Computed values

## amorphous InGaZnO<sub>4</sub> with a low mass density of 4.75 g cm⁻³, O atom (bonded to 3 In and 1 Ga; to 2 In and 1 Ga without the defect; 2.78 Å from the defect) at interstitial H (charge -1; as H on metal; nearest metals Ga at 1.6 Å, In at 2.6 Å, Zn at 2.7 Å, In at 3.4 Å and Ga at 3.6 Å)
HSE06 on r2SCAN geometries results
remark: such values missed their lab check; a learned potential made the glass; usually not the lowest form at this charge
quadrupole coupling C_Q of ¹⁷O: -2.45 MHz

## a-InGaZnO (In:Ga:Zn = 2:1:1), O atom (bonded to 3 In; 2.99 Å from the defect) at an O vacancy (charge +2; the missing O was bonded to 4 In; nearest metals In at 2.1 Å, In at 2.2 Å, In at 2.6 Å, In at 2.9 Å and In at 3.5 Å)
LAK on r2SCAN geometries results
remark: such values missed their lab check; a learned potential made the glass
quadrupole coupling C_Q of ¹⁷O: 4.41 MHz